Q: What does r²SCAN give for the point defect Cu_Al in Ru₂Al₃ [I4/mmm] (lowest-energy inequivalent site)?
A: The Cu Bader charge is -0.53 e, the μ(Cu) is 0 μB, the Ω_rel is -2.6 Å³, the closest Cu-Al contact is 2.53 Å and the closest Cu-Ru contact is 2.61 Å.

Task: estimate the r²SCAN result for the point defect Cu_Al in rhombohedral perovskite LaAlO₃ (charge +2, atom: Cu with 6 O at 1.90 Å, part of the defect) (remark: the ground state's spin is unsure).
Answer: ground-state Bader charge of Cu 1.45 e

Task: estimate the r²SCAN on r²SCAN+rVV10 geometries result for a surface Cu atom (bonded to 9 Cu, and to C and Co of the adsorbate; 0.1 Å above the adsorbate-free surface's top heavy atom; one of 2 alike) beside intact adsorbed Co(CO)3(NO) on clean Cu(111) (surface coverage 1.14 nm⁻²).
Answer: ground-state Bader charge of Cu 0.06 e, Bader charge of Cu with the core hole (hole charge included) 0.56 e and range (max − min) of Cu 2p3/2 shifts over like atoms in the initial-state approximation 0.32 eV